[SiO2(OH)2]²⁻(aq) + C7H6O3(aq) ⇌ [SiO(C7H4O3)(OH)2]²⁻(aq) + H2O, ligand, in any protonation state: salicylate by ωB97M-V/SMD//B3LYP-D4 with 12 explicit outer waters plus a DLPNO-CCSD(T) correction found without them (remark: not checked against measurements, and ωB97M-V/SMD's mean absolute error on binding constants is 2.5 log units) → log10 of the equilibrium constant at 25 °C 6.4